Computed values

We ran DFT-r2SCAN on NdMgPt (P-62m) and found that its plasma energy ħω_p is 3.5 eV, its root mean square electron velocity on the Fermi surface is 0.34 ×10⁶ m/s, its N_↑(E_F) + N_↓(E_F) is 0.92 per eV per atom, its electron–phonon mass-enhancement parameter λ is 0.77, its transport electron-phonon coupling constant is 0.74 and its energy below which phonons contribute 50% of the transport coupling constant λ_tr is 10 meV.
We ran HSE06 + spin-orbit coupling on SiS (Cmc21) and found that its S_undoped(600 K) with DOS scattering is -239 μV/K and its S_undoped(900 K) with DOS scattering is -188 μV/K.
We ran r2SCAN+U on LiCo2O4 (P2/m) (temp. 600 K) and found that its κ_L along a in a single 100 nm grain is 7.6 W/mK, its b-axis lattice thermal conductivity of a single 100 nm grain is 10 W/mK and its intragrain lattice thermal conductivity along c for a grain size of 100 nm is 1.7 W/mK.
When NH4AlF4 (P42/mbc) is calculated with r2SCAN+rVV10, the high-frequency edge of the phonon DOS is 3362 1/cm, the average phonon wavenumber is 949 1/cm, the Debye temperature from the first moment of the phonon density of states is 1820 K, the largest phonon band gap is 1429 1/cm, the zero-point vibrational energy (ZPVE) is 176.5 meV atom⁻¹ and the gravimetric heat capacity at constant volume (298 K) is 1.13 J g⁻¹ K⁻¹.